Calculated properties

Sr substituting for Ba in Ba2Au4AgZn3 (C222) (1 in 6) was studied in r2SCAN, where its lattice parameter a equals 6.644 Å, its unit cell dimension b equals 6.711 Å, its c equals 10.28 Å, its average bond length at the dopant site (18 nearest neighbors) equals 3.542 Å and its ΔV/V (per-atom volumes) equals -0.994 %.
Within HSE06, B5 H3 O11 Sr2 (C2) is found to have a lattice parameter a of 10.25 Å, a unit cell dimension b of 8.012 Å and a c of 6.396 Å.
Within r2SCAN, a substitutional silver impurity at the titanium site (Ag(Ti)) in C15 TiCr2 (25% Ag) is found to have a lattice parameter a of 6.812 Å, an average bond length at the dopant site (16 nearest neighbors) of 2.871 Å and a ΔV/V (per-atom volumes) of 0.167 %.
A substitutional zinc impurity at the gallium site (Zn(Ga)) in Al4 As2 Ga1 Sb3 (R3m) (14.3% Zn) was studied in r2SCAN, where its lattice parameter a equals 4.210 Å, its c equals 51.92 Å, its average bond length at the dopant site (4 nearest neighbors) equals 2.587 Å and its ΔV/V (per-atom volumes) equals -0.254 %.
Within r2SCAN, C1 Si1 V3 (Cmcm) is found to have a lattice parameter a of 3.043 Å, a unit cell dimension b of 9.701 Å and a c of 7.761 Å.
Within r2SCAN, a substitutional indium impurity at the tin site (In(Sn)) in Ag2 Cu1 S4 Sn1 (I-4) (1 in 4) is found to have a lattice parameter a of 5.696 Å, a c of 10.92 Å, an average bond length at the dopant site (4 nearest neighbors) of 2.471 Å and a ΔV/V (per-atom volumes) of -0.154 %.
Ni1 Ru2 Sc3 Sn3 (P-62m) was studied in r2SCAN, where its lattice parameter a equals 7.433 Å, its c equals 3.413 Å, its mass density equals 7.646 g/cm3, its mean nearest-neighbour distance equals 2.725 Å and its smallest interatomic separation equals 2.615 Å.
Ga3 In1 Se4 (P2/m) was studied in HSE06+D3, where its lattice parameter a equals 6.633 Å, its unit cell dimension b equals 3.821 Å, its c equals 16.66 Å, its mass density equals 5.033 g/cm3, its mean nearest-neighbour distance equals 2.478 Å and its conventional unit cell angle β equals 90.26 °.